Task: estimate the MACE-MPA-0 (machine-learned potential) result for VIn2Ga2 (Fmmm).
Answer: bulk modulus 65 GPa

Q: What does PET-OMat-S (machine-learned potential) give for RbKPtTe2 (Imm2)?
A: The bulk modulus is 22 GPa.